Computed values

copper (No. 225), interstitial C paired with Rh substituting for Cu, separated by 4.07 Å, 1 host atom adjacent to both, 6 Cu around C, 108-site supercell by PBEsol on rescaled r²SCAN geometries (remark: not checked against measurements; may not be converged with the k-mesh) -> binding energy (positive for attraction) 0.003 eV
Al (Fm-3m), Ru-N pair (Ru on Al's site and interstitial N), 108-site supercell, 2.13 Å apart, sharing no host neighbours, N beside 3 Al by PBEsol on rescaled r²SCAN geometries (remark: not checked against measurements; takes r2SCAN's k-mesh correction, which is too large for this functional) -> binding energy (positive for attraction) -0.737 eV
lone Cr atom on free-standing trigonal-prismatic (1H) monolayer MoS2 with two O replacing the stacked S pair of one column by HSE06+rVV10 on r²SCAN+rVV10 geometries (remark: the same calculation in r2SCAN+rVV10 missed its lab check) -> binding energy at the global-minimum site with respect to the free atom, positive if bound 1.44 eV, energy at the most stable site relative to an adatom on the pristine sheet -0.23 eV
one Ga atom on free-standing graphene with a six-atom hole (one ring) whose 6 rim atoms each carry one H by r²SCAN+rVV10 (remark: this method missed its lab check) -> binding energy at the global-minimum site with respect to the free atom, positive if bound 1.16 eV, penetration transition-state energy vs. free atom 0.61 eV, energy at the most stable site relative to bulk Ga 1.87 eV, ETS for penetration vs. bulk Ga 3.64 eV, energy at the most stable site relative to an adatom on the pristine sheet -0.18 eV, transition-state energy of through-layer migration, adatom on the pristine layer as reference 1.59 eV
one Co atom on free-standing monolayer h-BN with a 21.8° tilt boundary of pentagons and heptagons, with B-B bonds by r²SCAN+rVV10 (remark: this method missed its lab check) -> binding energy at the global-minimum site with respect to the free atom, positive if bound 1.37 eV, penetration transition-state energy vs. free atom 0.31 eV, energy at the most stable site relative to bulk Co 3.52 eV, ETS for penetration vs. bulk Co 5.21 eV, energy at the most stable site relative to an adatom on the pristine sheet -0.62 eV, transition-state energy of through-layer migration, adatom on the pristine layer as reference 1.07 eV
individual Bi atom on a free-standing 1H-WSe2 membrane with a single-atom W vacancy by rev-vdW-DF2 on r²SCAN+rVV10 geometries (remark: the same calculation in r2SCAN+rVV10 missed its lab check) -> binding energy at the global-minimum site with respect to the free atom, positive if bound 3.10 eV, penetration transition-state energy vs. free atom -0.82 eV, energy at the most stable site relative to an adatom on the pristine sheet -2.77 eV, transition-state energy of through-layer migration, adatom on the pristine layer as reference -0.49 eV
single-atom Mn on a free-standing graphene monolayer with a C divacancy by r²SCAN+rVV10 (remark: this method missed its lab check) -> binding energy at the global-minimum site with respect to the free atom, positive if bound 5.24 eV, penetration transition-state energy vs. free atom -4.98 eV, energy at the most stable site relative to bulk Mn -1.79 eV, ETS for penetration vs. bulk Mn -1.53 eV, energy at the most stable site relative to an adatom on the pristine sheet -4.83 eV, transition-state energy of through-layer migration, adatom on the pristine layer as reference -4.57 eV
individual Ni atom on a free-standing 1H-TaS2 membrane with a single-atom Ta vacancy by r²SCAN+rVV10 on rev-vdW-DF2 geometries (remark: this method missed its lab check; noisy, as this method makes the sheet falsely magnetic) -> binding energy at the global-minimum site with respect to the free atom, positive if bound 7.53 eV, penetration transition-state energy vs. free atom -7.15 eV, energy at the most stable site relative to an adatom on the pristine sheet -3.54 eV, transition-state energy of through-layer migration, adatom on the pristine layer as reference -3.16 eV
one Cs atom on free-standing graphene with a trivacancy by RPBE on r²SCAN+rVV10 geometries (remark: the same calculation in r2SCAN+rVV10 missed its lab check) -> binding energy at the global-minimum site with respect to the free atom, positive if bound 2.25 eV, penetration transition-state energy vs. free atom 4.06 eV, energy at the most stable site relative to an adatom on the pristine sheet -1.15 eV, transition-state energy of through-layer migration, adatom on the pristine layer as reference 5.15 eV
one Sr atom on defect-free freestanding single-layer 1H-MoTe2 by RPBE on r²SCAN+rVV10 geometries (remark: the same calculation in r2SCAN+rVV10 missed its lab check) -> binding energy at the global-minimum site with respect to the free atom, positive if bound 0.42 eV, penetration transition-state energy vs. free atom 2.71 eV
one Rh atom on freestanding single-layer h-BN with an isolated B monovacancy by HSE06+rVV10 on r²SCAN+rVV10 geometries (remark: the same calculation in r2SCAN+rVV10 missed its lab check) -> binding energy at the global-minimum site with respect to the free atom, positive if bound 8.48 eV, penetration transition-state energy vs. free atom -5.79 eV, energy at the most stable site relative to an adatom on the pristine sheet -7.53 eV, transition-state energy of through-layer migration, adatom on the pristine layer as reference -4.84 eV
Ru (P63/mmc), Al-Al pair (Al on Ru's site), 96-site supercell by RPBE on rescaled r²SCAN geometries (remark: the same calculation in r2SCAN missed its lab check on indium's pairs in Cu and Ag; the interaction reaches far, so further shells and periodic images may matter) -> maximum binding energy among the configurations examined (attraction positive) 0.085 eV
Rh (Fm-3m), O-O pair (interstitial O), 108-site supercell by DFT (r2SCAN) (remark: not checked against measurements; the interaction reaches far, so further shells and periodic images may matter) -> maximum binding energy among the configurations examined (attraction positive) 0.305 eV